Simulation summary

crystal	space group	functional	result
TaCu3Po2Te2	Cmm2	r2SCAN+D4	magnetic moment 0.00 Bohr magnetons per atom
AlSb (dopant: Zn, doping density: 10^17.55/cm³, growth: 400 °C at anion share 0)	-	VASP (PBEsol with hybrid band edges)	log10 hole carrier concentration (cm-3) 17.48; acceptor ionization energy 0.0335 eV; log₁₀(compensating charge density/cm⁻³) 12.57; supersaturation Δμ -0.168 eV